Calculated properties

Formula; Space group; Case; Method; Diffusion barrier [eV]
Mo; Im-3m; Pt migration by the vacancy mechanism, path: the lowest for long-range travel, on Mo's site, paired with a vacancy of Mo; PBEsol; 1.34